DFT (PBEsol) run on Ga2NAs [#156] finished: ρ = 5.719 g cm⁻³, average distance from each atom to its closest neighbor = 2.114 Å, length of lattice vector a = 3.585 Å, c lattice constant = 11.91 Å, mean bond length between the As site and its 4 nearest neighbours = 2.360 Å
DFT (PBE) run on strontium titanium oxide [#160] finished: ρ = 4.939 g cm⁻³, average distance from each atom to its closest neighbor = 2.062 Å, length of lattice vector a = 5.582 Å, c lattice constant = 6.858 Å, minimum Ti–neighbor distance d_min = 1.902 Å; vs observed: SrTiO3 (isometric, Pm-3m): density 5.13 g/cm³ (single crystal)
DFT (PBEsol) run on Pd5NiSi3 [Amm2] finished: ρ = 9.248 g cm⁻³, average distance from each atom to its closest neighbor = 2.425 Å, length of lattice vector a = 3.307 Å, unit-cell edge length b = 11.28 Å, c lattice constant = 6.500 Å, average distance from the Pd site to its first coordination shell = 2.630 Å
DFT (PBEsol) run on Cd5MgS5Se [P3m1] finished: ρ = 4.574 g cm⁻³, average distance from each atom to its closest neighbor = 2.516 Å, length of lattice vector a = 4.141 Å, c lattice constant = 20.18 Å, mean bond length between the Mg site and its 4 nearest neighbours = 2.475 Å
DFT (PBEsol) run on MoO2 [Fm-3m] (remark: doubtful) finished: ρ = 7.223 g cm⁻³, average distance from each atom to its closest neighbor = 2.122 Å; vs observed: MoO2 (rutile-type): density 6.47 g/cm³
DFT (PBE) run on Fe5NiSnGe [#38] finished: ρ = 8.499 g cm⁻³, average distance from each atom to its closest neighbor = 2.521 Å, length of lattice vector a = 4.259 Å, unit-cell edge length b = 5.237 Å, c lattice constant = 9.272 Å, mean bond length between the Fe site and its 12 nearest neighbours = 2.629 Å
DFT (PBEsol) run on ScYAlN3 [#156] finished: ρ = 4.992 g cm⁻³, average distance from each atom to its closest neighbor = 2.210 Å, length of lattice vector a = 3.180 Å, c lattice constant = 7.704 Å, mean bond length between the Y site and its 6 nearest neighbours = 2.340 Å
DFT (PBEsol) run on InAlS3 [P63/mmc] finished: ρ = 3.872 g cm⁻³, average distance from each atom to its closest neighbor = 2.415 Å, length of lattice vector a = 3.937 Å, c lattice constant = 15.21 Å, average distance from the S site to its first coordination shell = 2.340 Å